DFT results

We ran r2SCAN-L on Bi₂AuSb [R3̄m] and found that its DOS near E_F (about ±0.2 eV) is 0.480 states/eV per atom and its ⟨v_F⟩ is 11.53 10⁵ m/s.

We ran HSE on a neutral missing Al atom (site 1 of 3) in Al₃CaGe [P1] (25-atom supercell, referenced to the pure elements) (remark: doubtful: it includes the strain energy of another functional's geometry) and found that its ΔE_f is -0.05 eV.

When Zn₄CdSeTe₄ [R3m] is calculated with PET-OMat-S+D3(BJ) (machine-learned potential), the VRH shear modulus G is 17.92 GPa, the VRH Young's modulus is 47.71 GPa, the elastic modulus C11 is 74.21 GPa, the elastic modulus C12 is 33.93 GPa, the elastic modulus C13 is 29.84 GPa and the elastic modulus C33 is 88.99 GPa.

We ran DFT-LDA on Pt at the Ni position in Cu₃Ni₂Co₂ [R3̄m] (with 25% platinum) and found that its DOS near E_F (about ±0.4 eV) is 0.940 states/eV per atom, its spin polarization ratio near the Fermi energy is -55.98 %, its net spin magnetization integrated over the cell is 8.264 Bohr magnetons and its largest on-site spin moment is 1.590 Bohr magnetons.

We ran HSE on Cd at the Ga position (next to 1 As and 3 P) in Ga₃P₂As [P6₃mc] (substitution level 1/24) (remark: doubtful) and found that its net spin magnetization integrated over the cell is 0.000 Bohr magnetons and its largest on-site spin moment is 0.000 Bohr magnetons.

When a neutral missing Sr atom (site 2 of 2) in NiIrSr₂ [R3m] (28-atom simulation cell) is calculated with HSE12s, the DOS near E_F (about ±0.4 eV) is 0.444 states/eV per atom, the spin polarization ratio near the Fermi energy is -16.88 %, the net spin magnetization integrated over the cell is 10.26 Bohr magnetons and the largest on-site spin moment is 1.404 Bohr magnetons.

When a (101) slab of SnGaMg₄ [P4/mmm] (film thickness 3.8 Å) is calculated with SevenNet-l3i5 (machine-learned potential), the surface formation energy is 0.48 J/m².

We ran optB88-vdW on a neutral missing S atom (next to 2 Pt and 1 Ta) in Pt₂TaS₂Se₄ [Cm] (27-atom supercell, referenced to the pure elements) (remark: doubtful: it includes the strain energy of another functional's geometry) and found that its ΔE_f is 2.26 eV.

We ran PET-OMat-S (machine-learned potential) on Lu substituting for Sc in Sc2MnPd9 [P4/mmm] (1 in 4) and found that its substitution energy E_sub is -0.25 eV.

When Zn at the Fe position in iron(III) fluoride (FeF₃) [I4₁/amd] (substitution level 1/8) is calculated with r²SCAN, the substitution energy E_sub is 2.30 eV.

We ran HSE12 on the (100) surface of Zr2PdAl2 [P4/mbm] (16.2 Å film) and found that its work function Φ is 3.39 eV.

We ran DFT-LDA on Ga₅Al₃P₄As₄ [P1̄] and found that its DOS near E_F (about ±0.4 eV) is 0.359 states/eV per atom.